At the r²SCAN+rVV10 level, the band of the antisymmetric Hf-Cl stretch of Cl bonded to Hf (mixed with the torsion of OH bonded to Si; one mode per cell) at the reacting site before the step O-HfCl3* + N2H4 → O-HfCl2(NHNH2)* + HCl (earlier: HfCl4 binds at O-H and loses Cl as HCl) on hydroxylated α-cristobalite SiO2(101) (single silanols, 4.9 OH/nm²) (1.6 nm² cell) (remark: less sure, as it couples to atoms that were held) shows a fraction of the band's vibrational character from the assigned motion of 60 %.
At the r²SCAN+rVV10 level, the band of the wag of SiH2 bonded to Ge and Si (one mode per cell) at the reacting site after the step Si2H6(g) → Si2H5* + H* (at neighbouring atoms of two dimers in one row (bare Si and bare Ge)) on clean Si(001)-2×1 (2.4 nm² cell) (remark: the product may have lower forms) shows a fraction of the band's vibrational character from the assigned motion of 73 %.